Crystal & Space group & Case & Theory & Remark & Ea for diffusion at constant cv [eV] \\
\hline
RuSi & Pm-3m & Cr migration by the vacancy mechanism, on Si's site, paired with a vacancy of Si & r2SCAN meta-GGA & this method missed its lab check & 4.01 \\
Ni2Al3 & P-3m1 & Co migration by the vacancy mechanism, on Ni's site, paired with a vacancy of Ni & PBEsol on r²SCAN geometries & the same calculation in r2SCAN missed its lab check & 2.75 \\
tetragonal Ti2N (dititanium nitride) & No. 136 & Nb diffusing by the vacancy mechanism, on the Ti sublattice, in a pair with one Ti vacancy & PBEsol on r²SCAN geometries & the same calculation in r2SCAN missed its lab check & 2.66 \\
trigonal Ta2C (ditantalum carbide) & No. 164 & Ca diffusing by the vacancy mechanism, on the Ta sublattice, in a pair with one Ta vacancy & optB86b-vdW on r²SCAN geometries & the same calculation in r2SCAN missed its lab check & 2.69 \\